Calculated properties

LaNiGe(112̄0) surface (No. 194), 6.2 Å film
functional: DFT-r2SCAN
specific surface energy: 1.37 J/m²

YGaSe₂(112̄0) surface (No. 166), 6.0 Å film
functional: DFT-HSE06
specific surface energy: 0.74 J/m²

SrLa5In4 (P4/mmm), (110) surface, 8.3 Å film
functional: optPBE-vdW
remark: doubtful: it includes the strain energy of another functional's geometry
specific surface energy: 0.75 J/m²

Ti₃MoC₄(100) surface (No. 139), 10.7 Å film
functional: DFT-PBEsol
specific surface energy: 1.69 J/m²

Ag₉Cu(110) surface (No. 83), 18.0 Å film
functional: PET-MAD-S 1.6 (machine-learned potential)
specific surface energy: 1.18 J/m²

Ca2NF (Fd-3m), (001) surface, 9.9 Å film
functional: PET-MAD-S 1.6 (machine-learned potential)
specific surface energy: 0.70 J/m²

Sc₃Ta₂NbC₆(010) surface (No. 12), 9.5 Å film
functional: SevenNet-l3i5 (machine-learned potential)
specific surface energy: 2.67 J/m²

Mg₂Zn₃S₄Se(010) surface (No. 8), 7.8 Å film
functional: HISS+SOC
remark: doubtful: it includes the strain energy of another functional's geometry
specific surface energy: 0.54 J/m²

Hf₅NbRh₄(110) surface (No. 123), 9.3 Å film
functional: DFT-r2SCAN
specific surface energy: 1.81 J/m²

Ca₂Ti₃O₈(110) surface (No. 12), 10.4 Å film
functional: DFT-HSE06
specific surface energy: 0.88 J/m²

WCo₄Al(101̄0) surface (No. 164), 4.0 Å film
functional: DFT-HSE06
remark: doubtful: it includes the strain energy of another functional's geometry
specific surface energy: 1.95 J/m²

Zr₅Zn₄Ga(110) surface (No. 123), 6.5 Å film
functional: DFT-HSE06
remark: doubtful: it includes the strain energy of another functional's geometry
specific surface energy: 1.70 J/m²

Sn4Bi2P (R-3m), (10-11) surface, 7.4 Å film
functional: DFT-HSE06
remark: doubtful: it includes the strain energy of another functional's geometry
specific surface energy: 0.31 J/m²

NiAgCu₂(100) surface (No. 139), 7.5 Å film
functional: HISS
remark: doubtful: it includes the strain energy of another functional's geometry
specific surface energy: 1.32 J/m²

Ta₃Mo₅(100) surface (No. 139), 4.5 Å film
functional: DFT-r2SCAN
specific surface energy: 2.97 J/m²

Pt₄AuCu(101) surface (No. 123), 10.7 Å film
functional: r2SCAN+SOC
remark: doubtful: it includes the strain energy of another functional's geometry
specific surface energy: 1.69 J/m²